DFT results

DD-RSH-CAM predicts that boron on the aluminum site in ScAl7N8 in #8 (ordered alloy, Wyckoff position 4b, coordinated by 4 N at an average distance of 1.89 Å) (remark: this charge state isn't settled) has a distance from the B atom to its nearest neighbour, N (charge +2) of 1.57 Å, a displacement of the B atom from the lattice site (charge +2) of 0.29 Å, a distance from the B atom to its nearest neighbour, N (charge +1) of 1.50 Å, a displacement of the B atom from the lattice site (charge +1) of 0.53 Å, a distance from the B atom to its nearest neighbour, N (charge 0) of 1.62 Å and a displacement of the B atom from the lattice site (charge 0) of 0.05 Å.